First-principles data

We ran r2SCAN+rVV10 on the reaction SnCl4(g) + H* → SnCl3* + HCl(g) (exchange with a surface group; the two bonds swap partners) at a surface Ge atom on H-covered Ge(001)-2×1 (2.56 nm² cell) and found that its Sn–Ge distance for the bond formed in the reaction, in the product is 2.62 Å.
We ran r2SCAN-D4//ωB97X-D3(BJ) on gaseous SeMe(OSiMe3) (name: methyl(trimethylsiloxo)selenium) (remark: not checked against measurements) and found that its vertical ionization energy is 8.03 eV, its first adiabatic ionization energy is 7.51 eV, its adiabatic electron affinity (AEA) is 0.91 eV and its negative-ion vertical detachment energy is 2.57 eV.
When V_O near the a-HfO2/a-In2O3 interface (site in the amorphous In2O3 film, 3.7 Å off interface 1, CN = 3 (In)) is calculated with r2SCAN (remark: one site in one model; one charge is only metastable; the glass itself may hold the carrier; a lower structure may be missing; the same calculation in HSE06 missed its lab check), the thermodynamic charge-state transition energy (+2/+1) measured from the valence band top of amorphous In2O3 is 1.67 eV and the thermodynamic charge-state transition energy (+2/0) measured from the valence band top of amorphous In2O3 is 1.29 eV.
When an O atom (bonded to 2 Ga and 1 Zn; 2.75 Å from the defect) at an O vacancy holding one H (charge -1; as H on metal; the missing O was bonded to 2 Ga and 1 Zn; nearest metals Zn at 1.8 Å, Ga at 1.9 Å, Ga at 2.1 Å, Zn at 2.7 Å and Ga at 3.4 Å) in amorphous Ga-Zn oxide (Ga:Zn = 1:2) is calculated with HSE06 on r2SCAN geometries (remark: such values missed their lab check; a learned potential made the glass; metals trap two of the electrons, and in HSE06 such forms are almost never as stable as charge +1), the ¹⁷O C_Q is 4.90 MHz.
We ran rev-vdW-DF2 on TaI5* → TaI4* + I* on Al3Ta(110), Al-terminated, 7.2 CH3 nm⁻² precoverage (slab cell with a surface area of 1.4 nm²) (remark: this method missed its lab check on clean surfaces' barriers; the layer has a lower arrangement that the search missed; the layer rearranges into a higher form than its reference, and a lower one may exist; only an estimate, as no saddle converged) and found that its reaction barrier measured from the adsorbed reactant is 0.22 eV.
When the reaction O-Si(OEt)3* + N2H4 → O-Si(OEt)2(NHNH2)* + EtOH (co-reactant's ligand exchange; following O-H* + Si(OEt)4 → O-Si(OEt)3* + EtOH; the grafted Si is bonded to one O of the surface) on α-cristobalite SiO2(101) surface with 4.9 single silanol groups/nm² (A_cell = 1.63 nm²) is calculated with transition-state theory on rev-vdW-DF2//r2SCAN+rVV10 (remark: r2SCAN+rVV10 missed its lab check on barriers; a higher saddle may lie on the way; the products lie above the transition state), the log_10 k(300 °C) for barrier crossing by the adsorbed reactant (k in s⁻¹) is 1.2 and the log_10 k(400 °C) for barrier crossing by the adsorbed reactant (k in s⁻¹) is 2.7.
When polar orthorhombic (Pca21) Hf0.5Zr0.5O2 with Mg on 3.12% of the cation sites and Ta on 6.25% of the cation sites (stress-free, one quasi-random Zr15Hf14Ta2MgO64 cell, single domain, axis 1 the long one and 3 along the polarization as counted from fluorite) is calculated with r2SCAN+rVV10, the clamped-ion piezoelectric coefficient e33 is 0.63 C m⁻², the piezoelectric tensor component e33, internal-displacement contribution is -2.16 C m⁻² and the clamped-ion component C33 of the elastic tensor is 441 GPa.
When interstitial H near the interface of SiO2 on the polar faces of 4H-SiC (4.1 Å into the amorphous SiO2 from interface 2, the C face, (000-1), of 4H-SiC against SiO2, bonded to 1 O at charge +1, bonded to 1 Si at charge -1, Fermi level at the VBM of 4H-SiC, against H2 molecules) is calculated with HSE06 (remark: one site in one model; its depth differs with its charge; not checked against measurements), the defect formation energy E_f for q = +1 is -1.47 eV.
We ran r2SCAN+rVV10 on one N2 molecule in glassy TiO2 (at one cell's bottleneck, in a ring of 5 Ti and 5 O atoms, centred 1.59 Å from the nearest atom of the undisturbed glass, closest contact N to O 2.25 Å) (remark: a learned potential made the glass; bonds of the glass change) and found that its site-to-site jump distance across the barrier is 4.9 Å, its maximum net displacement of a glass atom in the jump over the barrier is 0.4 Å, its barrier height of that single hop above the higher of its two minima, at coarser numerical settings is 1.62 eV and its single-hop migration barrier from the deeper site (coarser settings) is 2.71 eV.
We ran ωB97M-V/C-PCM//B3LYP-D4 on HF2⁻ attack on the Si-C bond of SiH-CH2 at one corner of cage Si4(CH2)6, the remaining corners capped with H, in water (cluster model of SiC) (direct reaction in 1 M etchant without forming an adduct, 3 extra explicit solvent waters) (remark: this method missed its lab check) and found that its Gibbs free energy of association of the separated reactants into the reactant complex at 25 °C is 35.3 kJ mol⁻¹, its TS Gibbs energy relative to the separated reactants at 25 °C (Si-F formation, Si-C rupture, H transfer) is 169.9 kJ mol⁻¹ and its relative free energy of the product complex (PC) at 25 °C, with the sum of the isolated reactants set to zero is -37.6 kJ mol⁻¹.
We ran r2SCAN with half a core hole on an O atom (of a hydroxyl; neighbours Ga at 1.88 Å (which has 4 O), Ga at 1.90 Å (4 O); H at 1.003 Å; 1.0 Å from the defect) at interstitial H (charge +1; as a hydroxyl; nearest metals Ga at 2.4 Å, Ga at 2.5 Å, Zn at 2.8 Å, Zn at 2.8 Å and Ga at 3.0 Å) in amorphous Ga-Zn oxide (Ga:Zn = 1:1) (1 eV broadening, energy scale calibrated to ZnO's measured peak) (remark: not checked against measurements; a learned potential made the glass) and found that its absolute height of the 1st of 2 peaks in the oxygen K-edge absorption spectrum is 1.25 Mb and its O K-edge absorption cross section at the 2nd of 2 peaks is 1.32 Mb.
When an ordered monolayer of the phosphonic acid C12H27O3P (R-PO(OH)2 → RPO3H* + ½ H2, R = dodecyl) on clean nickel (111) surface (coverage 3.21 molecules nm⁻², 1 per surface cell) is calculated with optB88-vdW on rev-vdW-DF2 geometries (remark: not checked against measurements; noisy by about 0.05 eV), the bare-substrate work function is 5.39 eV.
We ran optB88-vdW//rev-vdW-DF2 on CH2CCHCCH adsorbed on Sc/Si-terminated ScSi(010) (axes c < a < b) (remark: the same calculation in rev-vdW-DF2 missed its lab check on binding energies) and found that its free energy of adsorption with harmonic vibrational contributions at 200 °C and 10 Pa is -2.14 eV, its free energy of adsorption with harmonic vibrational contributions at 300 °C and 10 Pa is -1.83 eV and its free energy of adsorption with harmonic vibrational contributions at 400 °C and 10 Pa is -1.52 eV.
We ran HSE06 on r2SCAN+rVV10 geometries on Sr-Ge co-doped wurtzite GaN with 8.33% Sr and 8.33% Ge on the cation sites (zero stress, single Ga40Sr4Ge4N48 SQS, lowest-energy unconstrained switching path found, 48 f.u. reversed) (remark: not checked against measurements) and found that its polarisation switching barrier is 81.1 meV per formula unit.
When Y on Zr's site next to Y on Zr's site in ZrSiO4 (I41/amd) (charge -1, spin 1/2, about Cs symmetry, nucleus: Si with 4 O at 1.58 to 1.68 Å, 1.68 Å from the atom with the most spin) is calculated with HSE06 (remark: the isotropic part lacks core polarization), the weakest principal silicon-29 hyperfine coupling is 27.0 MHz, the middle principal silicon-29 HFC value by magnitude is 29.2 MHz and the silicon-29 hyperfine interaction along the principal axis of strongest coupling is 31.4 MHz.
We ran transition-state theory on RPBE//r2SCAN+rVV10 on the etch step (*Si)(*SiH)SiF2 + HF(g) + HF(g) → (*Si)SiF3 + *SiH2 + HF(g) (HF breaking the Si-Si chain bond, with a second HF as the proton's relay; once the site has reacted with 1 HF) on H-terminated Si(110) (one H per surface Si atom) (A_cell = 1.25 nm²) (remark: r2SCAN+rVV10 missed its lab check on barriers; a lower path may exist; other bonds change too) and found that its log10 of the forward rate constant (s⁻¹) at 25 °C, starting from the adsorbed reactant is -17.1.
We ran optB88-vdW//rev-vdW-DF2 on the dissociation of adsorbed SiCl4 into adsorbed SiCl3 and Cl on the O-covered, Si-terminated Mo3Si(110) surface (16.3 O nm⁻²) (slab cell with a surface area of 1.35 nm²) (remark: the same calculation in rev-vdW-DF2 missed its lab check on clean surfaces' barriers; the barrier may be too high, as the path starts above the reactants' lowest state; the surface itself rearranges; counts from the reactant's rearranged layer; the top may be too high, as its layer is in a higher form than the reactant's; the search may have missed a lower arrangement of the layer; may include a further rebuilding of the surface; the barrier may be too low, as DFT didn't follow the whole path; a lower path may have been missed) and found that its E_a,app (from the gas-phase reactant) is 0.95 eV.
We ran rev-vdW-DF2 on the reaction Ni(CH2CHCH2)(Cp)* → Ni(Cp)* + CH2CHCH2* on Si-terminated NiSi2(111) precovered with 15.6 Ni per nm² (slab cell with a surface area of 1.15 nm²) (remark: this method puts whole depositions too far uphill) and found that its reaction energy at infinite separation of the adsorbed species is -0.31 eV.
We ran r2SCAN+rVV10 on Ba- and W-codoped o-HfO2 (Pca2₁), Ba at 3.12% and W at 3.12% of the cation sublattice (fully relaxed Hf30BaWO64 supercell, one special quasi-random structure) and found that its O effective coordination number is 3.3 and its mean bond distance of O to its bonded neighbours is 2.122 Å.
We ran HSE06 on a Ru_Si center in 4H-SiC (P6_3mc) (4H polytype, charge -1, spin 1/2, on the hexagonal site of Si, about Cs symmetry, nucleus: Si with 4 C at 1.87 to 1.90 Å, 3.09 Å from the atom with the most spin, mean of 2 alike) (remark: the isotropic part lacks core polarization) and found that its weakest principal silicon-29 hyperfine coupling is -10.0 MHz, its middle principal silicon-29 HFC value by magnitude is -10.6 MHz and its silicon-29 hyperfine interaction along the principal axis of strongest coupling is -12.4 MHz.
When a neutral Se atom on Ge's site in H-covered Ge(110) (in-plane supercell area 1.36 nm²) is calculated with HSE06-D3(BJ)//r2SCAN+rVV10 (remark: r2SCAN+rVV10 missed its lab check; includes a rearrangement of the surface), the E(layer 2) − E(layer 6) is -0.54 eV.
We ran harmonic transition-state theory on optB88-vdW//rev-vdW-DF2 on the dissociation of adsorbed SiClF2 into adsorbed SiClF and adsorbed F on the Si-terminated (021) surface of ZrSi2 (c < a < b setting) (remark: the same calculation in rev-vdW-DF2 missed its lab check on barriers) and found that its log10 of the forward rate coefficient in s⁻¹ at 200 °C is 2.2, its log10 of the forward rate coefficient in s⁻¹ at 300 °C is 4.0, its log10 of the forward rate coefficient in s⁻¹ at 400 °C is 5.2 and its log10(k_rev/s⁻¹) at 300 °C, per site at unit coverages is 3.9.
When the (Hf_Ge–Hf_Ge) defect complex in quartz-type GeO2 (charge +1, spin 1/2, about C1 symmetry, nucleus: Ge with 4 O at 1.72 to 1.75 Å, 3.68 Å from the atom with the most spin) is calculated with PBEsol on HSE06 geometries (remark: a lower, rearranged state exists), the ∫(ρ↑ − ρ↓) dV over the atom's Voronoi cell is -0.001 electrons.
We ran r2SCAN ΔSCF on r2SCAN+rVV10 geometries on a Co atom (bonded to 5 C and Co; one of 2 alike) of intact adsorbed dicobalt hexacarbonyl tert-butylacetylene on hydroxylated monoclinic HfO2(-111) surface (2.3 terminal OH/nm², 2.3 bridging OH/nm²) (adsorbed at a surface density of 0.76 × 10¹⁴ per cm²) (remark: its lab check passed, but had no case like this; its calibration, in a metal, may not carry over; less sure, as electrons probably drifted into a level that the hole pulls down; less sure for a transition metal in a compound) and found that its BE(Co 2p3/2) relative to E_vac of the surface prior to adsorption (single-line experimental calibration) is 786.60 eV.